{"formula": "SiCl-precovered (5.4 nm⁻²), Si-terminated CoSi2(111) with adsorbed Si2H6", "case": "cell cross-section 1.12 nm^2", "xc": "rev-vdW-DF2", "maximum Si–H bond distance in the adsorbate [Å]": 1.50, "Si–Si bond length in the adsorbate [Å]": 2.35}
{"formula": "SiH4 on the Si-terminated tetragonal MoSi2(112) surface at an initial F coverage of 14.5 atoms/nm²", "case": "cell cross-section 1.24 nm^2", "xc": "rev-vdW-DF2", "remark": "the surface itself rearranges; the layer has a lower arrangement that the search missed; may include a further rebuilding of the surface", "maximum Si–H bond distance in the adsorbate [Å]": 1.50}